YScPt2 (P21/m), Ta substituting for Y, 1 in 8 / DFT-PBEsol / density of states within about 0.4 eV of the Fermi level 0.535 states/eV per atom
MnFe6PtNi8 (I4mm) / DFT-PBEsol / density of states within about 0.4 eV of the Fermi level 0.991 states/eV per atom / spin polarisation near the Fermi level -16.48 % / largest spin moment on one atom 2.932 μB
ScNiAl (P31m), neutral nickel-site vacancy (9-fold site), 27 atoms per supercell / DFT-r2SCAN / density of states within about 0.4 eV of the Fermi level 0.666 states/eV per atom
Y6In2CO (Fm-3m), neutral In-on-Y antisite, 30-atom cell / vdW-DF2 / density of states within about 0.4 eV of the Fermi level 0.454 states/eV per atom
YFe4As2 (P42/mnm) / OFR2 / density of states within about 0.4 eV of the Fermi level 0.710 states/eV per atom / spin polarisation near the Fermi level -40.01 % / largest spin moment on one atom 2.537 μB
ScHfPd6 (P4/mmm) / DFT-r2SCAN (remark: doubtful) / density of states within about 0.4 eV of the Fermi level 0.304 states/eV per atom
CaLa2CBi (P4/mmm), boron at the carbon position, 16.7% B-doped / DFT-r2SCAN / density of states within about 0.4 eV of the Fermi level 0.512 states/eV per atom
LiIrPb2O6 (R3) / OFR2 / density of states within about 0.4 eV of the Fermi level 0.375 states/eV per atom
Nb3Mo5 (Im-3m), tin at the niobium position, 1 out of 12 / DFT-HSE06 / density of states within about 0.4 eV of the Fermi level 0.559 states/eV per atom
Mg4Au2Sn (R-3m), neutral tin-site vacancy, 28 atoms per supercell / DFT-PBEsol / density of states within about 0.4 eV of the Fermi level 0.357 states/eV per atom
TaW3S3Se5 (Pm) / HSE06+D3(BJ) / density of states within about 0.4 eV of the Fermi level 0.228 states/eV per atom
MoSi2-type Au2Al, silver at the aluminum position, 1 out of 9 / DFT (LDA) / density of states within about 0.4 eV of the Fermi level 0.254 states/eV per atom
Ru9Zn7Sb8 (Fm-3m) / DFT-PBEsol / density of states within about 0.4 eV of the Fermi level 0.623 states/eV per atom
Cu3AsS4 (P-43m), bismuth at the arsenic position, 1 out of 4 / HSEsol / density of states within about 0.4 eV of the Fermi level 0.241 states/eV per atom
Ta8VMo3 (I4mm) / DFT-r2SCAN / density of states within about 0.4 eV of the Fermi level 1.051 states/eV per atom / energy of mixing from Ta2Mo and Ta2V in the P4/mmm structure 0.446 meV/atom
Y2RuNi3Ga4 (P-4m2), neutral gallium-site vacancy (site 1 of 3), 30 atoms per supercell / optB88-vdW / density of states within about 0.4 eV of the Fermi level 0.617 states/eV per atom